Computed values

CsNaZnS2 in C2/c, monoclinic, -1.5% [100] uniaxial strain | PBEsol | direction-averaged hole mass mh (harmonic mean): 0.777 m_0 | ΔE vs. the undeformed cell: 0.292 meV/atom | uniaxial stress (+ tensile, − compressive): -0.202 GPa
vanadium monotelluride in Cmcm, orthorhombic, +2.4% strain along the [100] axis, no transverse cell relaxation | WC | largest local magnetic moment (spin contribution): 1.882 Bohr magnetons
Ti5VAg8 in Cmmm, orthorhombic, (001)-plane biaxial strain: -2.4% | PBEsol (remark: not the ground state) | longest center-to-vertex distance in the Ti coordination polyhedron: 3.260 Å | out-of-plane strain normal to (001): 1.432 %
BaRhTeO6 in P312, trigonal | r²SCAN (remark: doubtful: the average over energy may be far from the value at the Fermi level itself, and can even change the other way) | average DOS within approximately ±0.2 eV of the Fermi level: 0.508 states/eV per atom
Cu3AuLi6 in C2, monoclinic | SevenNet-l3i5 (machine-learned potential) | bulk modulus: 42 GPa
LaNiRuSn2 in P4/nmm | PET-OMat-S (machine-learned potential) (remark: without LO-TO splitting) | highest Γ-point phonon frequency: 222 cm^-1
niobium pentoxide in P-1, triclinic | QSGW | calculated smallest direct gap: 5.575 eV [experimental value: Nb2O5 (orthorhombic, Pbam): band gap 3.5 eV]
Ti5WMn4 in P4/mmm, tetragonal, P = 16 GPa | HSE06 | atomic volume: 12.6 Å³ per atom